Within RPBE, off-center H on Rh's site in RhSi (Pnma) (remark: not checked against measurements) is found to have an E_f − E_f,min for H sites, Rh-rich limit bounded by zero native defect formation energy of 3.53 eV, an E_f − E_f,min for H sites, Si-rich limit bounded by zero native defect formation energy of 0.16 eV and an E_f − E_f,min for H sites at mid-range chemical potentials of 1.58 eV.